Calculated properties

1. La-Y compound LaY [R3m], -1.5% biaxial strain in (0001), no Poisson relaxation: AM05 theoretical electronic band gap 0.00 eV [lab value: unstrained LaY (phase not stated): band gap = 0 eV (a metal, no gap)]